r²SCAN with HSE06 band edges + a polaron self-interaction correction gives Ca<sub>Y</sub> in YAG (Al<sub>5</sub>Y<sub>3</sub>O<sub>12</sub>) in Ia-3d (remark: such peaks were too low in GaN; this method missed its lab check on levels) a luminescence band maximum for radiative capture of an electron by the defect with charge 0 of 3.66 eV.
HSE06 at r²SCAN's lattice gives Al on Zn's site next to a vacancy of Zn in ZnTe in F-43m (charge -1, Cs symmetry) a mean bond length d_Al–Te from the defect Al to its 4 nearest Te atoms (64-atom host supercell, 1×1×1 k-mesh) of 2.636 Å.
hybrid DFT (HSE06) gives interstitial O near the HfO<sub>2</sub>/GaN(0001) interface (4.4 Å into the amorphous HfO2 from interface 2, the N face, (000-1), of GaN against HfO2, bonded to 3 Hf + 1 O at charge 0, bonded to 4 Hf at charge -2) (remark: one site in one model; includes a wider rearrangement of the stack; not converged with the cell's size; this method missed its lab check; includes rebonding) a ΔQ (0/-2) of 49.2 amu^½ Å.
hybrid DFT (HSE06) gives Pd migration by the interstitial mechanism in anatase TiO2 in I41/amd (path: the lowest for long-range travel, charge +2) (remark: not checked against measurements) a lowest principal value of the elastic dipole difference, saddle point minus orientation-averaged ground state (positive = expansive) of -3.8 eV, an intermediate principal component of the activation elastic dipole, saddle point minus orientation-averaged ground state (positive if it expands the crystal) of 4.5 eV and a maximum eigenvalue of the elastic dipole difference P<sub>saddle</sub> − ⟨P<sub>gs</sub>⟩, with ⟨ ⟩ the average over orientations (positive = expansive) of 10.5 eV.
harmonic transition-state theory on r²SCAN+rVV10//rev-vdW-DF2 predicts that SiH<sub>3</sub>CH<sub>3</sub>* → SiH<sub>2</sub>CH<sub>3</sub>* + H* on CoSi(100) (Co/Si-terminated) with 2.6 nm⁻² of preadsorbed acetylacetonate (1.56 nm² cell, acac: acetylacetonate) (remark: the same calculation in rev-vdW-DF2 missed its lab check on clean surfaces' barriers; any barrier to entering the layer is left out; the slab's lower magnetic state isn't used) has a log10(s<sub>r</sub>) at 300 °C, with s<sub>r</sub> the reactive sticking coefficient without blocking by the layer of -0.8.
transition-state theory on HSE06-D3(BJ)//r²SCAN+rVV10 gives the etch step (*Ge)SiH2Cl + H2O(g) → *GeH + SiH2Cl(OH)(g) (H2O breaking the last Si-Ge back bond) on Ge(111), with one H on each top Ge atom (1.25 nm² cell) (remark: r2SCAN+rVV10 missed its lab check on barriers) a decadic logarithm of the barrier-crossing frequency per vacant site in s⁻¹ from the gas at 1 Torr and 25 °C of -17.0, a decadic logarithm of the barrier-crossing frequency per vacant site in s⁻¹ from the gas at 1 Torr and 250 °C of -9.1, a decadic logarithm of the barrier-crossing frequency per vacant site in s⁻¹ from the gas at 1 Torr and 600 °C of -4.8 and a log10 of the rate constant in s⁻¹ for passage from the adsorbed state through the TS at 25 °C of -10.3.
HSE06 ΔSCF on r²SCAN+rVV10 geometries gives a surface Hf atom (bonded to 6 O, and to C of the adsorbate; 0.7 Å below the adsorbate-free surface's top heavy atom) beside the adsorbed product of the step GaEt3 → GaEt2* + Et* on clean m-HfO<sub>2</sub>(-111) (coverage 0.76 per nm²) (remark: its lab check passed, but had no case like this; its calibration, in a metal, may not carry over; the product may have lower forms; less sure for a transition metal in a compound) a Hf 4f7/2 binding energy (referenced to the vacuum level of the adsorbate-free surface, calibrated to one measured line) of 21.04 eV.
PBEsol with a finer k-mesh on r²SCAN+rVV10 geometries gives a short-circuited Rh(111)/Hf<sub>0.5</sub>Zr<sub>0.5</sub>O<sub>2</sub>(111)/Rh(111) capacitor with the film in the ferroelectric Pca2_1 phase (6 cation planes thick, ordered alloy, fcc Rh strained to fit the film, abrupt single-domain model, polarization counted from cubic fluorite, with 1/2 O removed and 1/2 N added for each outermost cation at its top interface) (remark: not checked against measurements) a [E(P↑) − E(P↓)]/A of -0.04 J/m^2.
r²SCAN+rVV10 gives a free-standing Hf<sub>0.5</sub>Zr<sub>0.5</sub>O<sub>2</sub> slab (parent phase: monoclinic P21/c, orientation: (110), cation layers: 8) (Hf and Zr in alternate planes, with 3 × (O added as a peroxide) on each face per 38 Å² cell) (remark: not checked against measurements) a mean bond length in cation plane 7 from the higher-E<sub>vac</sub> surface of 2.161 Å and a mean bond length in cation plane 8 from the higher-E<sub>vac</sub> surface of 2.100 Å.
DFT-PBEsol predicts that a-Ti<sub>24</sub>W<sub>36</sub>N<sub>40</sub> (melt-quenched) (remark: its elements have begun to separate, so it may depend on the cell's size; a learned potential made the glass) has a minimum Ti–Ti nearest-neighbour separation of 2.66 Å, a d<sub>min</sub>(Ti–W) of 2.57 Å, a d<sub>min</sub>(Ti–N) of 1.87 Å, a minimum W–W nearest-neighbour separation of 2.47 Å, a d<sub>min</sub>(W–N) of 1.88 Å and a minimum N–N nearest-neighbour separation of 2.43 Å.
ωB97M-V/C-PCM//B3LYP-D4 predicts that the aqueous Y(OH)F(H<sub>2</sub>O)-OY(OH)<sub>2</sub>(H<sub>2</sub>O) + HF reaction (Y–O cleavage, Y<sub>2</sub>O<sub>3</sub> cluster model) (3 further explicit waters, etchant at 1 mol/L, a path on which the metal first binds the new group) (remark: this method missed its lab check; the metal has fewer neighbors than in many solids, so may react far more easily than its film; the metal may hold too few waters; ωB97M-V's barriers on metals are below measured ones; forms with a further bridge, which can be much lower, were left out) has a ΔG‡(25 °C, largest rise from reactants or any earlier minimum) of 49.1 kJ/mol and a log₁₀(k<sub>TST</sub>/s⁻¹) per bond (25 °C, [etchant] = 1 M) of 4.2.
PW6B95-D3(BJ)//ωB97X-D3(BJ) gives the gas-phase oxidative addition Ir(MeCp) + H2S → IrH(MeCp)(SH) (remark: the same calculation in ωB97M-V missed its lab check on activation energies; strong spin-orbit coupling is left out) a transition-state enthalpy relative to the separated reactants at 298 K for the triplet pathway of -141.2 kJ/mol.
binary-encounter-Bethe (BEB) theory on Hartree-Fock orbitals with an ωB97M-V threshold predicts that gaseous SbMe2Ph (name: dimethyl(phenyl)antimony) (remark: not checked against measurements) has a σ<sub>ion</sub> (total, electron impact, 10 eV) of 0.807 Å², a σ<sub>ion</sub> (total, electron impact, 12 eV) of 2.25 Å², a σ<sub>ion</sub> (total, electron impact, 15 eV) of 4.71 Å², a σ<sub>ion</sub> (total, electron impact, 20 eV) of 9.72 Å², a σ<sub>ion</sub> (total, electron impact, 30 eV) of 16.8 Å² and a σ<sub>ion</sub> (total, electron impact, 50 eV) of 22.3 Å².
ωB97M-V//ωB97X-D3(BJ) gives the reactant complex of the gas-phase silylation Cu(P(CH3)3)(acac) + Si2H6 → Cu(P(CH3)3)(SiH3) + SiH3OC(CH3)(CHC(CH3)(O)) (singlet; acac: acetylacetonate) (remark: not checked against measurements) a H(298 K) − ΣH(free reactants, 298 K) of -28.1 kJ/mol.
ωB97M-V//r²SCAN+rVV10 predicts that the reaction OH* + HCOOH → O2CH* + H2O (surface group's replacement) on hydroxylated wurtzite ZnO(0001), with 5.6 bridging OH per nm² (1.08 nm² cell) (remark: not checked against measurements; no saddle was found; the polar slab has an unscreened field; the product isn't quite the equation's) has an overall energy barrier including desorption (largest rise from any state to a later one) of 1.08 eV.
optB88-vdW//rev-vdW-DF2 predicts that CH<sub>2</sub>CHCH<sub>2</sub>* dissociation into CH<sub>2</sub>CCH<sub>2</sub>* and H* on Si-terminated NiSi<sub>2</sub>(111) with 15.6 preadsorbed Ni atoms per nm² (1.15 nm² cell) (remark: not checked against measurements) has a reaction energy relative to isolated adsorbed species, without coadsorbate interactions of 0.95 eV.
DFT (r2SCAN) predicts that Si<sub>Al</sub> in Al<sub>2</sub>Pt in Fm-3m has a net Bader charge of silicon of 0.78 e, an atomic magnetic moment of silicon of 0 μ_B, a relaxation volume ΔV<sub>rel</sub> of -2.7 Å^3, a minimum Si-Pt distance of 2.49 Å and a minimum Si-Al distance of 2.95 Å.
HSE06 on r²SCAN geometries predicts that an O atom (bonded to 3 Ga and 1 Zn at 1.86 to 2.13 Å) in a-GaZnO (Ga:Zn = 2:1) (defect-free, quenched sample 6) (remark: such values missed their lab check; a learned potential made the glass) has a C_Q (e²qQ/h) of ¹⁷O of 4.04 MHz.
hybrid DFT (HSE06) gives the La<sub>Al</sub>–V<sub>O</sub> center in sapphire (Al<sub>2</sub>O<sub>3</sub>) (charge -1, spin 1/2, about C1 symmetry, nucleus: O with 3 Al at 1.79 to 1.90 Å and 1 La at 2.45 Å, 2.45 Å from the atom with the most spin) an oxygen-17 hyperfine interaction tensor eigenvalue closest to zero of -27.2 MHz, an intermediate-magnitude principal value of the ¹⁷O hyperfine tensor of -27.4 MHz, a ¹⁷O principal hyperfine coupling constant (largest in magnitude) of -43.2 MHz and a core-polarisation term of the isotropic ¹⁷O HFCC of 3.06 MHz.
HSE06 on r²SCAN geometries predicts that an In atom (bonded to 5 O; 3.08 Å from the defect) at interstitial H (charge -1; as a hydroxyl; nearest metals Ga at 2.3 Å, In at 2.7 Å, In at 2.8 Å, In at 2.9 Å and In at 3.1 Å) in a-InGaO (In:Ga = 3:1) (remark: such values missed their lab check, which had only other elements; a learned potential made the glass; metals trap two of the electrons, and in HSE06 such forms are almost never as stable as charge +1; includes a lasting rearrangement of the glass) has a ¹¹⁵In quadrupolar coupling constant C_Q of -332 MHz.
DFT (r2SCAN) gives an O atom (bonded to 1 In and 2 Ga; 3.07 Å from the defect) at an O vacancy (charge +2; the missing O was bonded to 1 In and 2 Ga; nearest metals Ga at 2.2 Å, In at 2.3 Å, Ga at 2.7 Å, Ga at 2.9 Å and Ga at 3.3 Å) in a-InGaO (In:Ga = 1:5) (remark: such values missed their lab check; a learned potential made the glass) a C_Q (e²qQ/h) of ¹⁷O of 5.75 MHz and an electric field gradient asymmetry parameter of 0.15.
harmonic transition-state theory on optB88-vdW//rev-vdW-DF2 predicts that SiHI<sub>3</sub>* scission to SiHI<sub>2</sub>* + I* over Ni-terminated δ-phase Ni<sub>2</sub>Si (100) (lattice axes b < a < c) carrying 2.9 preadsorbed PF<sub>3</sub> per nm² (1.05 nm² cell) (remark: the same calculation in rev-vdW-DF2 missed its lab check on clean surfaces' barriers; the layer rearranges into a higher form than its reference, and a lower one may exist; an adsorbate has partly split; an adsorbed state may be short-lived) has a log10 k<sub>fwd</sub> (s⁻¹) at 200 °C of 9.7, a log10 k<sub>fwd</sub> (s⁻¹) at 300 °C of 10.2 and a log10 k<sub>fwd</sub> (s⁻¹) at 400 °C of 10.5.
r²SCAN+rVV10 gives an O vacancy near the interface of amorphous Al2O3 on monolayer WSe2 (4.1 Å into the amorphous Al2O3 from interface 1, at a site bonded to 4 Al) (remark: one site in one model; one charge is only metastable; the glass itself may hold the carrier; includes a wider rearrangement of the stack; not converged with the cell's size; an unsure charge correction; a lower structure may be missing; the same calculation in HSE06 missed its lab check) a trap level E<sub>t</sub>(+2/+1) measured from E<sub>V</sub> of the WSe<sub>2</sub> monolayer of 2.39 eV and a trap level E<sub>t</sub>(+2/0) measured from E<sub>V</sub> of the WSe<sub>2</sub> monolayer of 1.95 eV.
r²SCAN+rVV10 on r²SCAN geometries gives an extra Ta atom in amorphous SiO2 (charge +2, Fermi level at mid-gap, mean over cells' lowest sites) (remark: not checked against measurements; a learned potential made the glass) an E<sub>sol</sub> vs. bulk Ta of 4.38 eV and an incorporation energy relative to an isolated Ta atom of -3.93 eV.
DFT-PBEsol gives Hf<sub>0.5</sub>Zr<sub>0.5</sub>O<sub>2</sub> in the monoclinic P21/c phase, anion-doped with Se on 3.12% of anion sites (stress-free, one quasi-random Hf16Zr16O62Se2 cell) (remark: not checked against measurements) an energy relative to the polar orthorhombic Pca2_1 phase of -67.1 meV per formula unit.
DFT-PBEsol gives the band of the antisymmetric deformation of CH3 bonded to N (mixed with the antisymmetric deformation of CH3 bonded to Si; the lower in wavenumber of 2 such; 2 modes per cell) at the reacting site after the step SiMe3(NMe2) → SiMe3* + NMe2* on bare Ag(111) (1.2 nm² cell) (remark: not checked against measurements; the product may have lower forms) an I<sub>IR</sub> per cell (E ⊥ surface) of 0.5 km/mol.
RPBE on rescaled PBEsol geometries predicts that the step along [010] on the (100) surface of W in Im-3m (unreconstructed, one layer high, from the vicinal (501) surface with terraces 7.9 Å wide) (remark: such dipoles came out smaller than the few measured ones) has a step-induced dipole moment μ per edge repeat (μ > 0 lowers the work function) of 0.056 D.
r²SCAN+rVV10 predicts that a free-standing Hf<sub>0.5</sub>Zr<sub>0.5</sub>O<sub>2</sub> slab (parent phase: antipolar orthorhombic Pbca, orientation: (001), cation layers: 6) (indexed on a 10.0 × 5.2 × 5.1 Å cell, Hf and Zr in alternate planes, bare, doped with 1 Si for Hf per 53 Å² cell, dopants in the middle layers) (remark: not checked against measurements) has a layer-resolved mean bond-vector change on doping, cation layer 1 from either surface, face-averaged of 0.05 Å, a layer-resolved mean bond-vector change on doping, cation layer 2 from either surface, face-averaged of 0.12 Å and a layer-resolved mean bond-vector change on doping, cation layer 3 from either surface, face-averaged of 0.18 Å.
r²SCAN + Landauer transport gives about 10 Å of melt-quenched Ti<sub>2</sub>ON sandwiched between fcc Rh(111) contacts (mean of 3 small samples, listed from the bottom up, close-packed rows parallel, the two leads aligned) (remark: this method missed its lab check on sharp joins of pure metals; a learned potential made the glass) a specific resistance (resistance × area) of 6.88 fΩ m².
transition-state theory on r²SCAN+rVV10 gives the reaction Si-O + H2 → Si-H + H-O of one molecule with one Si-O bond in a-Al<sub>2</sub>SiO<sub>5</sub> (at one 1.61 Å bond picked as typical, with the attacked Si bonded to 4 O, and the leaving O to 2 Si at an angle of 144° to the bond) (remark: not checked against measurements; a learned potential made the glass; other bonds change too; may be several orders of magnitude too high; the search is unsure in glasses with a metal; no tunnelling or back reaction) a log10 rate coefficient (s⁻¹, molecule already at the bond, 25 °C) of -35.7 and a log10 of the reaction rate per bond in s⁻¹ at 25 °C, in equilibrium with the gas at 1 bar of -39.5.
RPBE ΔSCF on r²SCAN+rVV10 geometries gives a C atom (bonded to O and 2 C, and to Co of the surface) of intact adsorbed acetone on bare Co(0001) (coverage 1.19 per nm²) (remark: not checked against measurements) a core-level C 1s binding-energy shift (relative to C bonded to O and 2 C in gaseous acetone, after adding the adsorbate-free surface's work function) of -3.67 eV.
HSE06-D3//r²SCAN+rVV10 predicts that NH<sub>2</sub> adsorbed on F-terminated Si(111), with one F on each top Si atom (coverage 0.87 per nm², intact) (remark: not checked against measurements; an idealized termination) has an adsorption energy, defined as E(adsorbate/surface) − E(surface) − E(free adsorbate) of -1.79 eV.